PBEsol run on WSiC₂ (P-4m2) (remark: doubtful: the cell and its end members may not have kept one structure) finished: energy of mixing from SiC and WC in the F-43m structure = 324.0 meV/atom